Calculated properties

reaction Hf(CH3O)(MeCp)2(NH)* → Hf(MeCp)2(NH)* + CH3O* on Hf/N-terminated HfN(100)
functional: r2SCAN+rVV10//rev-vdW-DF2
remark: the same calculation in rev-vdW-DF2 missed its lab check; the barrier may be too low, as DFT didn't follow the whole path
reaction barrier measured from the adsorbed reactant: 1.31 eV

the reaction ScCp3* → ScCp2* + (Cp)* on Sc/Si-terminated ScSi(010) (axes c < a < b)
functional: r2SCAN+rVV10//rev-vdW-DF2
remark: the same calculation in rev-vdW-DF2 missed its lab check; an adsorbate's ring lies on the surface, and has nearly left its metal; only an estimate, as no saddle converged
reaction barrier measured from the adsorbed reactant: 0.04 eV